[GGA-PBEsol] Au3Cd2 [C2/m], (001) surface, 4.7 Å film: average nearest-neighbor distance = 2.736 Å, vertical distance between the film's topmost and bottommost nuclei = 2.925 Å, shortest nearest-neighbor distance = 2.723 Å
[DFT-LDA] diamond cubic Si: bulk modulus = 96 GPa [experiment: bulk modulus = 99.2 GPa]
[GGA-PBEsol] Sb, slab model of the (0001) surface, approximately 15 Å thick, with As on the outermost Sb sites: average nearest-neighbor distance = 2.857 Å, height difference Δz between the highest and lowest atoms = 12.18 Å, first-neighbor distance from a substitutional site to the film's host atoms = 2.799 Å
[DFT-LDA] GeSi7 [R3], C substituting for Ge, 1 in 4: average DOS within approximately ±0.4 eV of the Fermi level = 0.150 states/eV per atom
[revPBE+D3] (010) Al2GaInSb4 surface [#8], film 6.6 angstroms in thickness: electron affinity χ = 4.46 eV
[GGA-PBE] (10-10) Hf5Sc surface [#189], film 9.5 angstroms in thickness: work function φ = 2.74 eV
[r²SCAN] (100) β-BaP2Zn2 surface, film 7.9 angstroms in thickness: surface energy = 0.85 J/m²
[SevenNet-0 (machine-learned potential)] B2Co3Fe [#42], Cu_Fe, substituted fraction x = 1/6: substitution energy = 0.65 eV